Simulation summary

As4Ga3In3P2 in P2, C(P) defect, 1 of 4 replaced / GGA-PBE / substitution energy: 3.02 eV
PtSe3TeTi, As(Te) defect in a sheet, 1 of 6 replaced / GGA-PBE (remark: doubtful: it includes the strain energy of another functional's geometry) / substitution energy: 0.58 eV
Ga2NP in P3m1, Se(P) defect, 1 of 9 replaced / r2SCAN+SOC (remark: doubtful: it includes the strain energy of another functional's geometry) / substitution energy: 0.05 eV
copper gallium diselenide in P-4m2, Si(Ga) defect, 1 of 8 replaced / PET-OMAD-S (machine-learned potential) / substitution energy: 1.25 eV
AgAuSb in P4/nmm, Zn(Ag) defect, 1 of 8 replaced / DFT-LDA (remark: doubtful: it includes the strain energy of another functional's geometry) / substitution energy: -0.08 eV
MoTi in Pm-3m, Zr(Ti) defect, 1 of 16 replaced / GGA-PBEsol / substitution energy: 0.38 eV
BrCl3K4 in R-3m, Ca(K) defect (next to 6 Cl), in-plane biaxial strain of +1%, (0001) orientation (pseudocubic {111}), 1-in-16 substitution / GGA-PBEsol (remark: doubtful) / substitution energy: 1.07 eV
MgTe5Zn4 in Cm, Sb(Te) defect (site 5 of 5), 1 of 15 replaced / GGA-PBEsol (remark: doubtful) / substitution energy: 1.46 eV